First-principles data

Crystal & System & Method & Remark & Stable charge state for E$_{F}$ from E$_{V}$ to E$_{C}$ in Si$_{0.75}$Ge$_{0.25}$ [e] \\
\hline
Ge on Si's site near the interface of SiO2 on Si0.75Ge0.25(001) strained to Si & within a-SiO$_{2}$, 1.6 Å beyond interface 2, first shell of 4 O & r²SCAN & one site in one model; shallow levels aren't counted & 0.00 \\